At the PBEsol level, BaV<sub>2</sub>SnO<sub>6</sub> (P4/mmm) shows a net magnetic moment of 0.07 μB per atom. According to TM, Sr<sub>3</sub>Mn<sub>2</sub>FeO<sub>9</sub> (P3m1) (remark: doubtful) has a net magnetic moment of 0.27 μB per atom. At the WC level, Co<sub>2</sub>PtNi<sub>3</sub> (P3m1) (-2.4% biaxial strain in the (0001) plane) shows a net magnetic moment of 0.92 μB per atom. According to r2SCAN, BiSbCrO<sub>5</sub> (P-1) has a net magnetic moment of 0.38 μB per atom. According to PBEsol, SrV<sub>2</sub>MoO<sub>8</sub> (C2/m) (-2.25% biaxial strain in the (010) plane) has a net magnetic moment of 0.13 μB per atom. According to r2SCAN, CrS2 (P-3m1) has a net magnetic moment of 0.71 μB per atom. According to r2SCAN, MoMn2B4 (Immm) has a net magnetic moment of 0.61 μB per atom. According to PBEsol, La<sub>2</sub>Mn<sub>2</sub>O<sub>5</sub> (Pbam) has a net magnetic moment of 0.76 μB per atom. According to r2SCAN, Ta2MnPd9 (I4/mmm) (remark: not the ground state) has a net magnetic moment of 0.42 μB per atom. According to HSE06, Sr3NbFe2Se9 (P-3m1) has a net magnetic moment of 0.65 μB per atom. According to r²SCAN+SOC, Pt<sub>5</sub>Mn (P4/mmm) (remark: not the ground state) has a net magnetic moment of 0.67 μB per atom. At the HISS level, URuSb<sub>2</sub> (P4/nmm) shows a net magnetic moment of 0.47 μB per atom.